Calculated properties

ordered W0.75Mo0.25Si2 in No. 71 by GGA-PBEsol → formation energy -0.5 eV/atom